DFT results

tetragonal ZnMgSi$_{2}$Sb$_{4}$ [I-4, tetragonal]; N12; volume 28.2 A^3/atom
monoclinic BiYO$_{4}$ [C2/c, monoclinic]; r2SCAN+rVV10; volume 13.0 A^3/atom
rhombohedral AlSiS [R-3m, rhombohedral]; r2SCAN+rVV10; unit-cell edge length a 3.699 angstrom; unit cell dimension c 32.55 angstrom; density 2.250 g/cm³; average nearest-neighbor distance ⟨d$_{NN}$⟩ 2.328 angstrom
trigonal SnIrBaO$_{6}$ [P312, trigonal], in the unit cell of BaIrGeO$_{6}$; MACE-MPA-0 (machine-learned potential) (remark: without LO-TO splitting); highest optical phonon frequency at Γ 668 1/cm
hexagonal InMn [P6/mmm, hexagonal], -1% uniaxial strain parallel to [11-20]; SevenNet-0 (machine-learned potential); volume 19.7 A^3/atom
monoclinic TiHf$_{3}$O$_{8}$ [C2/m, monoclinic], biaxially strained by -1.6% in the (001) plane; HSE06+BSE; lowest direct exciton binding energy 0.507 eV; refractive index at λ = 589 nm from the Bethe–Salpeter equation 2.301
orthorhombic IrV, under uniaxial strain of +2.4% in the [010] direction, other dimensions fixed; MS2; calculated bandgap 0.00 eV
monoclinic PtSnS$_{2}$Se$_{2}$ [C2/m, monoclinic], +0.8% uniaxial strain parallel to [001]; HSE06+D3(BJ); calculated direct gap E$_{g}$,dir 1.668 eV; E(ε) − E(0) 0.542 meV per atom; σ (uniaxial, tension positive) 1.020 GPa
BaSrNF [R3m]; PBEsol; electron effective mass 0.34 mₑ
Sr2RuGa [R3m], at 4.5 GPa; HSEsol; volume 27.9 A^3/atom
orthorhombic WMoNb [Imma, orthorhombic]; r2SCAN+SOC; density of states N(E) averaged over approximately E$_{F}$ ± 0.2 eV 1.003 states/eV per atom
trigonal Zn$_{5}$MgO$_{6}$ [P-3m1, trigonal]; vdW-DF-cx; calculated direct gap E$_{g}$,dir 1.401 eV
B20 AlPt, under biaxial strain of +1.6% in the (111) plane, other dimensions fixed; PBEsol; lowest ω$_{opt}$(Γ) (< 0 if imaginary) 88.55 1/cm
cubic Ta$_{4}$ScHf [F-43m, cubic]; PET-OMat-S (machine-learned potential); enthalpy of formation 0.16 eV atom⁻¹
MgZnSe2 [Pmma]; evGW0@r2SCAN; calculated bandgap 3.15 eV
CaBi2S2O2 [Cm]; r2SCAN; electron effective mass 0.58 mₑ